Computed values

| Compound | Space group | Theory | ΔE (vs. Pmma phase) [meV atom⁻¹] |
|---|---|---|---|
| KLaZr2O6 | Fm-3m | SevenNet-l3i5 (machine-learned potential) | 129.0 |